First-principles data

unsupported 6-cation-layer (111) slab cleaved from ferroelectric o-HfO2 (Pca21), c polar, 90 Å² 1×2 cell, 2 × (OH⁻ on the P+ surface, H⁺ on the P− surface), 2 Y replacing Hf in the outermost cation layer at P+, 1 oxygen vacancy per cell by LDA on r²SCAN+rVV10 geometries (remark: not checked against measurements; sensitive to the arrangement of H) → E_vac offset change vs. undoped film (P+ face minus P− face) -0.02 eV